Calculated properties

| Crystal | Space group | Case | Theory | Result |
|---|---|---|---|---|
| Ca2MgSiTe | P4/nmm | temperature: 300 | r²SCAN | phonon thermal conductivity along the c axis at 300 K from r2SCAN Boltzmann transport calculations 1.94 W/m-K |
| NiNbSrLi2Na3As4 | P1, no. 1 | - | HSE06 | calculated band-gap energy 0.98 eV |
| Na3CaFe2P3O12 | C2/c, no. 15 | - | r²SCAN+U | net magnetization 0.00 μB/atom |
| YCa3B8O15N | P63, no. 173 | - | HSE06 | calculated band-gap energy 5.59 eV |